DFT results

formula & symmetry & functional & volume [Å³/atom] \\
\hline
ZrAg4As3 & P21/m & r2SCAN+rVV10 & 18.2 \\
BaTiO & Cmcm, no. 63 & DFT (r2SCAN) & 26.1 \\
Ti4N & Cmce & DFT (r2SCAN) & 14.7 \\
Gd$_2$IrO$_5$ & P4/ncc, no. 130 & r2SCAN+rVV10 & 12.7 \\